Simulation summary

[HSE06 on r²SCAN geometries] amorphous InGaZnO4 of low density (4.75 g/cm³), O atom (bonded to 1 In and 2 Ga at 1.81 to 2.15 Å), defect-free, quenched sample 1 (remark: such values missed their lab check; a learned potential made the glass): oxygen-17 quadrupolar coupling C_Q = 4.76 MHz